[r²SCAN+rVV10] PdGa3(NO2)4(NO3)16 [C2], (001) surface (remark: perhaps lowered by a distortion): surface energy σ = 0.20 J m-2
[r²SCAN] (100) V20PtSi4C7 surface [Cmm2]: surface energy σ = 2.72 J m-2